* hydroxylated m-HfO2(-111) (2.3 terminal and 2.3 bridging OH nm⁻²) after exchange of 0.8 OH nm⁻² for Cl, 1.31 nm² supercell: r2SCAN+rVV10 (remark: from a provisional projection) mean ICOHP per Cl-Hf bond, added Cl with 1 Hf neighbors -3.60 eV, mean Cl-Hf bond order (ICOBI) for added Cl bonded to 1 Hf 0.55